Calculated properties

Within BEEF-vdW, a (110) thin film of AlCuMnPt (about 11 Å thick) is found to have an E_vac − E_F of 4.77 eV.
The (11-20) surface of TaMoN2 (P-3m1) (8.6 Å film) was studied in PBEsol, where its E_vac − E_F equals 3.78 eV.
Within MS1, As_S (site 2 of 3) in a sheet of MoS3SeW (8.33% As) (remark: doubtful) is found to have an E_vac − E_F of 5.54 eV.
Within TASK, a (0001) film of IrZn2Ge (about 8 Å thick (on the ordered crystal's own axes)) (remark: doubtful) is found to have an E_vac − E_F of 3.52 eV.
A two-dimensional (2D) nanosheet of Hf2Se4TaTe2 (C2/m) (1 layer) was studied in r2SCAN, where its E_vac − E_F equals 4.81 eV.
The (11-20) facet of AgCo3Ni2 (P-6m2) (5.1 Å film) was studied in r2SCAN, where its E_vac − E_F equals 4.43 eV.
A (001) thin film of CuNiTe (about 12 Å thick (on the ordered crystal's own axes)) was studied in r2SCAN, where its E_vac − E_F equals 4.29 eV.
Within PBEsol, the (100) facet of Cd2OSe (Pnma) (9.0 Å film) is found to have an E_vac − E_F of 4.80 eV.
Within PBEsol, a (110) thin film of Pd5Sn (about 9 Å thick ({111} on the underlying cubic axes), with Cu for the outermost Pd) is found to have an E_vac − E_F of 4.73 eV.
Within SOGGA, the (10-11) facet of Al2HfSc4 (R-3m) (4.1 Å film) is found to have an E_vac − E_F of 3.40 eV.
The (10-10) facet of Ni2W (P6/mmm) (7.0 Å film) was studied in BEEF-vdW, where its E_vac − E_F equals 5.07 eV.
The (11-20) facet of AlAuC2V4 (P-6m2) (7.2 Å film) was studied in PBEsol, where its E_vac − E_F equals 4.03 eV.
The (001) facet of Ga2Sr5 (C2/c) (4.0 Å film) was studied in LDA, where its E_vac − E_F equals 1.52 eV.
A (100) thin film of Ga3Pd (about 8 Å thick, with Si for the outermost Ga) was studied in r2SCAN, where its E_vac − E_F equals 4.71 eV.
The (100) surface of Sc2AlSi2 (P4/mbm) (13.1 Å film) was studied in TM, where its E_vac − E_F equals 3.57 eV.
Within PBEsol, a (001) thin film of PPdTi (about 11 Å thick (on the ordered crystal's own axes), with Zr for the outermost Ti) is found to have an E_vac − E_F of 3.53 eV.